sphalerite-type cadmium(II) selenide, +2.4% biaxial strain in the (111) plane, other dimensions held by PBEsol → nearest-neighbor distance averaged over all atoms 2.669 Å, shortest Cd–X distance (X in the first shell) 2.669 Å, maximum distance from Cd to its first-shell neighbors 2.683 Å
AlC$_2$Mo (#187), on the lattice of AlNbC2 by PBEsol → nearest-neighbor distance averaged over all atoms 2.050 Å, average Mo-site bond length (4 nearest neighbors) 2.098 Å
cubic dimagnesium silicide, +1% biaxial strain in the (110) plane, other dimensions held by r²SCAN → nearest-neighbor distance averaged over all atoms 2.750 Å, shortest Mg–X distance (X in the first shell) 2.750 Å, maximum distance from Mg to its first-shell neighbors 2.766 Å
molybdenum (#229), +1.6% biaxial strain in the (001) plane, other dimensions held by PBEsol → nearest-neighbor distance averaged over all atoms 2.739 Å, shortest Mo–X distance (X in the first shell) 2.739 Å, maximum distance from Mo to its first-shell neighbors 2.739 Å
BN (F-43m), +2% biaxial strain in the (001) plane, other dimensions held by PBEsol → nearest-neighbor distance averaged over all atoms 1.583 Å, shortest B–X distance (X in the first shell) 1.583 Å, maximum distance from B to its first-shell neighbors 1.583 Å
2H-elemental silver, +1% biaxial strain in the (0001) plane, other dimensions held by PBEsol → nearest-neighbor distance averaged over all atoms 2.878 Å, shortest Ag–X distance (X in the first shell) 2.878 Å, maximum distance from Ag to its first-shell neighbors 2.900 Å
ditantalum boride (#164), on the lattice of Ta2C by PBEsol → nearest-neighbor distance averaged over all atoms 2.210 Å, average B-site bond length (6 nearest neighbors) 2.210 Å
hafnium monocarbide (#225), on the lattice of NbC by PBEsol → nearest-neighbor distance averaged over all atoms 2.225 Å, average Hf-site bond length (6 nearest neighbors) 2.225 Å